Calculated properties

AuInSb [R-3m] by HSE → volume 25.0 Å³ per atom
Mg2ScPd3 [P4/mmm], -1.5% uniaxial strain along [110] by r²SCAN → density of states within about 0.2 eV of the Fermi level 0.432 states/eV per atom, uniaxial stress, positive in tension -2.218 GPa
TaRhPt2 [P4/mmm] by r²SCAN → density 18.41 g/cm³, mean distance to the nearest neighbour 2.755 Å, lattice constant a 3.896 Å, lattice constant c 4.006 Å, mean distance from the Pt site to its 12 nearest neighbours 2.781 Å
CsNaCrCl6 [P312], on the lattice of CsNaMoCl6 by r²SCAN → mean distance to the nearest neighbour 2.503 Å, mean distance from the Cr site to its 6 nearest neighbours 2.313 Å
La4In2O [I4/mmm] by SevenNet-0 (machine-learned potential) → lowest optical phonon at the zone centre (negative if imaginary) -116.6 cm⁻¹
SnGe12Si3 [P3m1], -1.5% biaxial strain in the (0001) plane by PET-MAD-S 1.6 (machine-learned potential) → lowest optical phonon at the zone centre (negative if imaginary) 28.48 cm⁻¹
Be3HgZn2Te6 [P3m1] by PET-OMat-S+D3(BJ) (machine-learned potential) → energy of formation -0.24 eV per atom
NaAgGa2Te4 [I-4], -0.75% biaxial strain in the (001) plane by r²SCAN (remark: without LO-TO splitting) → top optical phonon 205 cm⁻¹
Cd2Mg2SeTe3 [P3m1] by r²SCAN → volume 32.7 Å³ per atom
TiSnSe4 [C2/m], +2.4% biaxial strain in the (100) plane, other dimensions held by rVV10 → density of states within about 0.2 eV of the Fermi level 0.420 states/eV per atom, energy relative to the unstrained cell 9.677 meV/atom, mean in-plane stress, positive in tension 2.451 GPa
Cr2PtAu5 [I4/mmm] by OFR2 → volume 16.2 Å³ per atom
half-Heusler TiIrSb by PBEsol on HSE06 bands+SOC → hole mobility at 300 K (mean over directions) 86.50 cm²/(V s), hole mobility at 300 K (along the stress) 86.50 cm²/(V s), hole mobility at 300 K (across the stress, on average) 86.50 cm²/(V s)